First-principles data

According to r2SCAN+rVV10, Pnma CaMnO3(100) on Cmcm CaPtO3(110) has a work of separation of 3.50 J/m², a shortest distance across of 1.92 Å and an interface dipole of 0.305 eV.